Calculated properties

crystal	symmetry	system	functional	remark	result
4H-silicon carbide	P6$_3$mc, #186	complex of a silicon-on-carbon antisite and a silicon-on-carbon antisite (Si$_\text{C}$–Si$_\text{C}$), ground-state configuration in each charge state	r2SCAN meta-GGA	not checked against measurements	lowest of the three principal elastic dipole components, charge +1, Fermi level pinned to the VBM (positive = lattice dilation) 29.0 eV; P$_2$ (principal elastic dipole components ordered P$_1$ ≤ P$_2$ ≤ P$_3$, positive = expansive), q = +1, E$_F$ = E$_{VBM}$ 46.8 eV; largest eigenvalue of the defect force-dipole tensor at charge +1, with the Fermi level at the valence band edge (positive when the defect expands the lattice) 49.2 eV
amorphous phase of In-Ga-Zn-O with 2:1:3 cation stoichiometry	-	Zn atom (bonded to 4 O; 3.65 Å from the defect) at an O vacancy holding one H (charge +1; as H on metal; the missing O was bonded to 1 In and 2 Zn; nearest metals Zn at 1.8 Å, In at 2.0 Å, Zn at 2.6 Å, Zn at 3.4 Å and Zn at 3.4 Å)	HSE06 on r2SCAN geometries	such values missed their lab check; a learned potential made the glass	⁶⁷Zn quadrupolar coupling constant C_Q -24.3 MHz
entrance-channel complex of the gas-phase Ta(CH$_3$)$_3$Cl$_2$ + HI → Ta(CH$_3$)$_3$ClI + HCl protolysis	-	S = 0	PW6B95-D3(BJ)//ωB97X-D3(BJ)	not checked against measurements	enthalpy relative to the separated reactants at 298 K -11.3 kJ/mol
Cu$_2$Al$_3$ intermetallic	P$\bar{3}$m1, #164	free-standing (11$\bar{2}$0) slab, 0.82 nm thick,, 4-layer slab	r2SCAN meta-GGA	this method missed its lab check on elements' work functions	electron work function 4.59 eV